Computed values

crystal & space group & theory & lowest empty 4f level in r2SCAN+U [eV] & position of the highest occupied 4f level (r2SCAN+U) [eV] \\
\hline
monoclinic EuZr(BO3)2 & P21/m & r2SCAN+U, with Eu²⁺ and U = 5 eV & 12.6 & 1.8 \\